Calculated properties

With HSE06 hybrid DFT, we obtain for the Cs$_{2}$MgCl$_{4}$(100) surface (space group I4/mmm) (7.6 Å slab) an electron affinity of 1.4 eV.
With HISS, we obtain for the SrHN(110) surface (space group I4mm) (7.9 Å slab) an electron affinity of 1.0 eV.
With r2SCAN meta-GGA, we obtain for the Rb$_{2}$Cu$_{2}$ZrS$_{4}$(010) surface (space group C2/m) (5.7 Å slab) an electron affinity of 2.3 eV.
With mTASK, we obtain for the (010) surface of Pb5S2SeTe2 (space group Imm2) (6.2 Å film) an electron affinity of 1.9 eV.
Calculations on a sheet of LiO2Cl (space group P42/ncm) (2 layers) with HSE06+D3 yield an electron affinity of 1.2 eV.
With optPBE-vdW, we obtain for the Cs$_{5}$HF$_{4}$(110) surface (space group I4/m) (20.1 Å slab) an electron affinity of 1.5 eV.
With HSE06 hybrid DFT, we obtain for the AcHO$_{2}$(100) surface (space group P2$_{1}$) (12.7 Å slab) an electron affinity of 1.0 eV.
With WC, we obtain for the lithium magnesium nitride(110) surface (space group F$\bar{4}$3m) (5.3 Å slab) an electron affinity of 3.0 eV.
Calculations on a (110) film of Fr2Se (about 15 Å thick, with Cs for the outermost Fr) with DFT (PBEsol) yield an electron affinity of 1.8 eV.
With HSE06 hybrid DFT, we obtain for a film, in (11$\bar{2}$0) orientation, of RbBS$_{2}$ (roughly 8 Å in thickness, outermost Rb sites occupied by Cs) an electron affinity of 0.8 eV.
With DFT (PBEsol), we obtain for the (11-20) surface of GaBN2 (space group P3m1) (7.2 Å film) an electron affinity of 3.2 eV.
Calculations on the TiVO$_{4}$(110) surface (space group C222$_{1}$) (13.8 Å slab) with r2SCAN+D3(BJ) yield an electron affinity of 5.1 eV.
With optB88-vdW, we obtain for the lanthanum orthoantimonate(001) surface (space group I4$_{1}$/a) (8.7 Å slab) an electron affinity of 4.1 eV.
Calculations on the ordered MgSe$_{0.5}$Te$_{0.5}$(110) surface (space group P4/mmm) (14.3 Å slab) with DFT-LDA yield an electron affinity of 4.5 eV.
With optPBE-vdW, we obtain for the Ag$_{2}$AlBO$_{4}$(100) surface (space group I$\bar{4}$) (12.0 Å slab) an electron affinity of 4.7 eV.
Calculations on the Sc$_{2}$Sb(101) surface (space group P4/nmm) (7.3 Å slab) with HISS+SOC (remark: doubtful) yield an electron affinity of 2.2 eV.
With r2SCAN meta-GGA, we obtain for the double perovskite Ca$_{2}$ScOsO$_{6}$(010) surface (11.2 Å slab) (remark: not the ground state) an electron affinity of 4.1 eV.
With rev-vdW-DF2, we obtain for a sheet of HgSe (space group Pnma) (1 layer) an electron affinity of 4.1 eV.
Calculations on the Bi$_{3}$InS$_{6}$(010) surface (space group P2$_{1}$/m) (8.0 Å slab) with SCAN+rVV10 yield an electron affinity of 4.3 eV.
Calculations on a film, in (100) orientation, of AgZn$_{2}$GaS$_{4}$ (~11 Å thick ({110} of the parent tetragonal lattice), outermost S replaced by Te) with DFT (PBEsol) yield an electron affinity of 4.3 eV.
Calculations on the calcium pyroselenite(001) surface (space group C2/c) (10.7 Å slab) with HISS yield an electron affinity of 2.3 eV.
Calculations on hydrogen incorporated on the oxygen sublattice (site 2 of 2) in a sheet of dichlorodioxomolybdenum(VI) (1 in every 8 substituted) with HSE06 hybrid DFT yield an electron affinity of 5.6 eV.
Calculations on a film, in (010) orientation, of Ca$_{2}$VO$_{4}$ (thickness t ≈ 14 Å (ordered-cell indices), Sr substitution at the outermost Ca sites) with HSE06 hybrid DFT yield an electron affinity of 0.9 eV.
With DFT-LDA, we obtain for a nanosheet of In$_{4}$Ga$_{2}$Te$_{3}$Se$_{3}$ (space group Cm) (2 monolayers) (remark: doubtful) an electron affinity of 4.3 eV.
Calculations on the (001) surface of CuPdBiSe3 (space group P212121) (13.3 Å film) with HSE12 yield an electron affinity of 4.1 eV.
With HSE06 hybrid DFT, we obtain for the Ba$_{2}$ThCu$_{2}$Se$_{5}$(010) surface (space group C2/m) (4.2 Å slab) an electron affinity of 2.5 eV.
Calculations on the ordered In$_{0.25}$Al$_{0.75}$P$_{0.75}$As$_{0.25}$(010) surface (space group Cm) (9.9 Å slab) with N12-SX yield an electron affinity of 4.2 eV.
With HSE06 hybrid DFT, we obtain for a film, in (100) orientation, of silver aluminium oxide (roughly 11 Å in thickness, outermost Ag sites occupied by Cu) an electron affinity of 4.0 eV.
Calculations on the BaPb$_{4}$Se$_{5}$(010) surface (space group Immm) (12.4 Å slab) with DFT (PBEsol) yield an electron affinity of 3.2 eV.
With HSE06 hybrid DFT, we obtain for the ordered Tl$_{2}$S$_{0.5}$Se$_{0.5}$(010) surface (space group C2/m) (8.7 Å slab) an electron affinity of 3.2 eV.
With BLYP, we obtain for the La$_{2}$NBi(100) surface (space group P4/nmm) (4.8 Å slab) an electron affinity of 1.7 eV.
With r2SCAN+rVV10, we obtain for the ordered HgS$_{0.5}$Se$_{0.5}$(110) surface (space group I$\bar{4}$2d) (12.7 Å slab) an electron affinity of 5.0 eV.